Simulation summary

[r²SCAN+SOC] tetragonal AsLi₂S₄Tl in I-42m, #121, mercury on the lithium site (HgLi), substituted fraction x = 1/8: calculated largest gap near E_F = 1.269 eV, calculated highest occupied to lowest unoccupied eigenvalue gap = 0.000 eV
[r²SCAN+D3(BJ)] monoclinic ClSV in C2/m, #12: density of states N(E) averaged over approximately E_F ± 0.2 eV = 0.536 states/eV per atom
[r²SCAN+SOC] NbW8 in I4/mmm, (100) surface, 19.0 Å film: density of states N(E) averaged over approximately E_F ± 0.2 eV = 0.544 states/eV per atom
[r2SCAN] orthorhombic NbRu₆Ti₅ in Immm, #71, neutral titanium monovacancy (VTi) (site 2 of 3), 24-site supercell, all Δμ = 0 relative to the elemental phases: E_form = 3.44 eV
[HSEsol] tetragonal Ga₄Sb₂SeSn in I-42m, #121: calculated largest gap near E_F = 0.802 eV, calculated highest occupied to lowest unoccupied eigenvalue gap = 0.802 eV
[PBEsol] hexagonal Cu₃Pd in P6₃/mmc, #194, neutral hydrogen in an interstitial position (Hᵢ), 24-atom cell, Pd-rich growth conditions: E_form = 0.01 eV
[r²SCAN+D3(BJ)-ATM] In5GaP2As4 in P3m1, neutral As-on-P antisite (next to 3 Ga and 1 In), 48-atom cell, from the pure elements (remark: doubtful: it includes the strain energy of another functional's geometry): E_form = -0.19 eV
[HSE06] monoclinic BrClHTl (010) surface in Cm, #8, d_slab = 12.5 Å: electron affinity = 2.20 eV
[r²SCAN+D3(BJ)] monoclinic BrRhTe in P2₁/m, #11, two-dimensional crystal, thickness of 2 layers: cleaving energy = 0.36 J/m^2
[r2SCAN] CrRh4Ga3 in R-3m, neutral Rh vacancy (14-fold site), 32-atom cell: average outward relaxation of the first-neighbor shell around the defect = -0.026 Å, largest atomic shift in the host crystal = 0.125 Å
[PBEsol] tetragonal Al₂AsHf₄Ni₄Sb in I-4, #82: incompressibility = 144 GPa
[PBEsol] tetragonal Te₄V₅ in I4/m, #87: density of states N(E) averaged over approximately E_F ± 0.4 eV = 0.800 states/eV per atom, spin polarization near the Fermi level = -1.26 %, highest spin magnetic moment among all atomic sites = 0.096 μ_B
[PET-OMat-S (machine-learned potential)] tetragonal Al₄Ni₅Sc in P4/mmm, #123: volume per atom = 12.8 Å³/atom
[PET-OMat-S (machine-learned potential)] monoclinic FeNi₂Pd₈ in C2/m, #12: polycrystalline shear modulus in the Voigt-Reuss-Hill approximation = 56.42 GPa, E_VRH = 148.9 GPa, maximum zone-centre vibrational frequency of the computational cell = 211.1 1/cm, Poisson's ratio (Voigt–Reuss–Hill average) = 0.320, longitudinal acoustic velocity (polycrystalline average) = 4.436 km s⁻¹, S-wave velocity of the polycrystalline material = 2.284 km s⁻¹
[HSE06] hexagonal MoN₆Nb₂Zr₃ in P-6m2, #187, neutral molybdenum monovacancy (VMo), 48-site supercell, all Δμ = 0 relative to the elemental phases (remark: doubtful: it includes the strain energy of another functional's geometry): E_form = 0.84 eV
[r²SCAN+SOC] tetragonal AsFLaRh (101) surface in P4/nmm, #129, d_slab = 7.3 Å: electron affinity = 2.80 eV